| crystal | space group | system | theory | remark | result |
|---|---|---|---|---|---|
| fluorinated wurtzite ZnO(10-10), with 11.9 F per nm² | - | reaction Zn(CH3CN)* + 2 F* → Zn vacancy + ZnF2(CH3CN)(g) at a top Zn atom (originally bonded to 4 F and 1 O), 1.34 nm² cell | rev-vdW-DF2//r²SCAN+rVV10 | not checked against measurements; the surface is metastable, as it has a lower form | energy change on desorption of the etch product 2.45 eV |
| gaseous SnMe(OMe)3⁻ | - | doublet, anion of: trimethoxo(methyl)tin | ωB97X-D3(BJ) | - | tin–carbon distance (centre to ligand) 2.156 Å; minimum Sn–O distance between central atom and ligand 2.033 Å; longest Sn–O distance from the central atom to a ligand 2.118 Å; smallest angle between Sn–C and Sn–O bonds at the same Sn atom 93 deg; maximum C-Sn-O angle 105 deg; smallest oxygen–tin–oxygen angle 92 deg |
| Ir | Fm-3m | Ta on Ir's site at the top of the slip by 1/6[11-2] on (111) | RPBE on r²SCAN geometries | not checked against measurements | E_seg at the site nearest the fault plane, negative for binding -0.040 eV; minimum segregation energy among sites near the fault, negative if attractive -0.172 eV |
| In-Ga-Zn oxide (amorphous, 1:3:2 metal atomic ratio) | - | O atom (bonded to 1 Ga and 3 Zn at 1.86 to 2.07 Å), sample 5, generated by quenching, no defect introduced | HSE06 on r²SCAN geometries | such values missed their lab check; a learned potential made the glass | ¹⁷O C_Q -3.19 MHz |
| tetragonal P42/nmc HfO₂ with Si substituting 6.25% of the cations | - | lattice-matched to the polar phase's (111) plane under +1% biaxial strain, own minimum-energy orientation, cation disorder from a single Hf₃₀Si₂O₆₄ SQS | r²SCAN+rVV10 | the tetragonal cell is distorted, and is tetragonal only on average | mean BEC of Si 3.81 e; mean BEC of Hf 5.20 e; mean BEC of O -2.55 e |
| Al5 Co2 | P6₃/mmc, hexagonal | - | RPBE//rev-vdW-DF2 | not checked against measurements | temperature-dependent free energy of formation evaluated at 200 °C in the harmonic approximation -0.408 eV/atom; temperature-dependent free energy of formation evaluated at 300 °C in the harmonic approximation -0.403 eV/atom; temperature-dependent free energy of formation evaluated at 400 °C in the harmonic approximation -0.398 eV/atom |
| dissociative ionization of gaseous SiH₃SiH into Si(SiH₃) + H⁺ + 2 e⁻ by electron impact | - | - | ωB97M-V//ωB97X-D3(BJ) | not checked against measurements | thermodynamic threshold (T = 0 K) 16.69 eV |
| La,Y-codoped t-HfO₂ (P42/nmc) with 6.25% La and 6.25% Y on the cation sublattice and 3.12% of O sites vacant for charge compensation | - | zero pressure, one Hf₂₈La₂Y₂O₆₂ SQS | r²SCAN+rVV10 | the tetragonal cell is distorted, and is tetragonal only on average | volume per cation 33.78 Å3 |